Computed values

According to r²SCAN, strontium orthogermanate (P2_1/c, #14) (for T = 600 K) has a cubic forces at classical thermal displacements percent of harmonic of 24, a four phonon percent of heat carrying phonons scattering of 17 and a tunnelling percent of conductivity of 46.
At the r2SCAN+rVV10 level, InSiS3 (C2/m, #12) (for T = 600 K) shows a cubic forces at classical thermal displacements percent of harmonic of 23, a four phonon percent of heat carrying phonons scattering of 28 and a tunnelling percent of conductivity of 15.
At the r2SCAN+rVV10 level, AgSc5Se8 (F-43m, #216) (for T = 600 K) shows a cubic forces at classical thermal displacements percent of harmonic of 30, a four phonon percent of heat carrying phonons scattering of 18 and a tunnelling percent of conductivity of 20.
At the r²SCAN level, ordered CuGa0.5Al0.5S2 (I-42m, #121) (for T = 600 K) shows a cubic forces at classical thermal displacements percent of harmonic of 28, a four phonon percent of heat carrying phonons scattering of 23 and a tunnelling percent of conductivity of 5.
According to r2SCAN+rVV10, Cr4GeTe8 (F-43m) (at 300 K) has a cubic forces at classical thermal displacements percent of harmonic of 20, a four phonon percent of heat carrying phonons scattering of 5 and a tunnelling percent of conductivity of 2.
According to r²SCAN, NaBa3TaO6 (R-3c) (at 300 K) has a cubic forces at classical thermal displacements percent of harmonic of 18, a four phonon percent of heat carrying phonons scattering of 6 and a tunnelling percent of conductivity of 10.
According to r2SCAN+U, strontium iron niobate (P2_1/c, #14) (for T = 300 K) has a cubic forces at classical thermal displacements percent of harmonic of 14, a four phonon percent of heat carrying phonons scattering of 15 and a tunnelling percent of conductivity of 26.
According to r²SCAN, La2GaN3 (C2/c, #15) (for T = 300 K) has a cubic forces at classical thermal displacements percent of harmonic of 15, a four phonon percent of heat carrying phonons scattering of 10 and a tunnelling percent of conductivity of 16.
According to r²SCAN, Ba2TbNbO6 (I4/m, #87) (for T = 300 K) has a cubic forces at classical thermal displacements percent of harmonic of 14, a four phonon percent of heat carrying phonons scattering of 25 and a tunnelling percent of conductivity of 29.
According to r²SCAN, calcite-type indium orthoborate (for T = 300 K) has a cubic forces at classical thermal displacements percent of harmonic of 14, a four phonon percent of heat carrying phonons scattering of 4 and a tunnelling percent of conductivity of 2.
At the r²SCAN level, KP4N7 (Pnma, #62) (for T = 600 K) shows a cubic forces at classical thermal displacements percent of harmonic of 16, a four phonon percent of heat carrying phonons scattering of 19 and a tunnelling percent of conductivity of 19.
According to r²SCAN, TaO2 (Pbca) (at 300 K) has a cubic forces at classical thermal displacements percent of harmonic of 15, a four phonon percent of heat carrying phonons scattering of 2 and a tunnelling percent of conductivity of 3.